Calculations on Cu$_{2}$ScMg (Immm) with optB88-vdW yield a computed VBM–CBM gap of 0.00 eV.
With GGA-PBEsol, we obtain for ZnCd$_{3}$S$_{4}$ (P$\bar{4}$3m) a computed VBM–CBM gap of 1.20 eV.
Calculations on Ta2NbCN2 (Pm) with HSE06 hybrid DFT yield a computed VBM–CBM gap of 0.00 eV.
With B3LYP, we obtain for Hg$_{3}$ZnS$_{4}$ (R3m) a computed VBM–CBM gap of 1.06 eV.
With r2SCAN meta-GGA, we obtain for Al$_{2}$NiMo (Fm$\bar{3}$m) a computed VBM–CBM gap of 0.00 eV.
Calculations on PbSnNb$_{10}$ (C2/m) (-2.25% uniaxial strain along [100]) with HSEsol yield a computed VBM–CBM gap of 0.00 eV.
With HSE06 hybrid DFT, we obtain for In$_{4}$AuNi (P4/mmm) a computed VBM–CBM gap of 0.00 eV.
Calculations on 4H-silicon carbide (+3% shear strain between [0001] and [1-100]) with RS-DDH yield a computed VBM–CBM gap of 3.10 eV. In the lab, unstrained SiC (4H, P63mc) shows a band gap of 3.2 eV (300 K).